With LAK, we obtain for ordered Al0.75Ga0.25Sb0.5As0.5 (Fmm2) (biaxially strained by +0.8% in the (001) plane) an electron effective mass m* of 0.17 m_0.
With rev-vdW-DF2, we obtain for W3MoSe8 (Pmm2) (remark: doubtful) an electron effective mass m* of 0.71 m_0.
Calculations on Ge1 O6 Si2 (C2) (+2.4% (001) biaxial strain, out-of-plane dimension fixed) with vdW-DF-C09 yield an electron effective mass m* of 0.63 m_0.
With r2SCAN meta-GGA, we obtain for Al1 As1 B1 N1 (P3m1) an electron effective mass m* of 0.26 m_0.
With DFT (PBE), we obtain for In1 O3 Sc1 (R3c) (biaxially strained by -1.5% in the (10-10) plane) an electron effective mass m* of 0.40 m_0.
With DFT (PBE), we obtain for Hf1 O6 Si1 Zn2 (R3) an electron effective mass m* of 0.36 m_0.
With PBE+D3(BJ), we obtain for ordered Mg0.5Zn0.5O (Cm) (P = 3 GPa) an electron effective mass m* of 0.27 m_0.
With revTPSS, we obtain for ordered Cd0.25Zn0.75S0.25Se0.75 (R3m) an electron effective mass m* of 0.11 m_0.
Calculations on Cd1 Mg1 O3 Zn1 (P3m1) (+2% (11-20) biaxial strain, out-of-plane dimension fixed) with PBE+D3(BJ) yield an electron effective mass m* of 0.19 m_0.
Calculations on RbCsAu6S4 (Cm) with DFT (PBEsol) yield an electron effective mass m* of 0.37 m_0.
With mBJ, we obtain for Cd3Mg4O7 (Imm2) an electron effective mass m* of 0.40 m_0.
Calculations on Co1 Na2 O4 Sn1 (C2/m) (biaxially strained by +2% in the (001) plane) with r2SCAN+rVV10 (remark: doubtful: the result may have an error that comes from the set-up or the analysis) yield an electron effective mass m* of 0.39 m_0.
With DFT (PBEsol), we obtain for Ba2 O6 Sn1 Ti1 (P4/mmm) (biaxially strained by -2.4% in the (100) plane) (remark: doubtful) an electron effective mass m* of 0.65 m_0.
With DFT (PBEsol), we obtain for ordered CuI0.25Cl0.75 (P-43m) (biaxially strained by -1% in the (111) plane) an electron effective mass m* of 0.19 m_0.
Calculations on MgZnSi2N4 (Pc) (at 20 GPa) with r2SCAN+rVV10 yield an electron effective mass m* of 0.39 m_0.
Calculations on O6 Pb2 Sn1 Ti1 (Imm2) with LDA+U (remark: doubtful) yield an electron effective mass m* of 0.34 m_0.